r2SCAN meta-GGA run on 2H-MoS2 (space group P63/mmc), C on S's site next to N on S's site, 2H polytype, at the measured lattice, charge -1, atom: N with 1 C at 1.58 Å and 3 Mo at 2.04 Å, part of the defect finished: Bader charge of N (ground state) = -1.06 e